Simulation summary

When ZrTiPd2Cu2In2 (P-4m2) is calculated with HSE06, the ΔEf is -0.54 eV/atom.
We ran SCAN+rVV10 on ordered MoSe1.5Te0.5 (P-6m2) and found that its ΔEf is -0.57 eV/atom.
We ran MACE-MPA-0 (machine-learned potential) on AcOH (R-3m) and found that its ΔEf is -2.22 eV/atom.
When NbZrGe2As2 (P4mm) is calculated with r²SCAN, the ΔEf is -0.67 eV/atom.
We ran LDA on SrCaW2O8 (I-4) (remark: doubtful: it includes the strain energy of another functional's geometry) and found that its ΔEf is -2.95 eV/atom.
When NiSnSb (Pmn21) is calculated with r²SCAN+rVV10, the ΔEf is -0.17 eV/atom.
When Ca2SiGeO6 (Fm-3m) is calculated with RPA@r²SCAN, the ΔEf is -2.79 eV/atom.
We ran HSE06 on Hf4PtRh (P4/mmm) (remark: doubtful: it includes the strain energy of another functional's geometry) and found that its ΔEf is -0.76 eV/atom.
When SnCu (Cmcm) is calculated with HSE06 (remark: doubtful: it includes the strain energy of another functional's geometry), the ΔEf is 0.04 eV/atom.
When RuW3CN3 (Amm2) is calculated with HSE06, the ΔEf is 0.05 eV/atom.
We ran PBEsol on MgHg2ZnSeTe3 (Cm) and found that its ΔEf is -0.40 eV/atom.
When LaAuAl (P-62m) is calculated with PBEsol, the ΔEf is -0.74 eV/atom.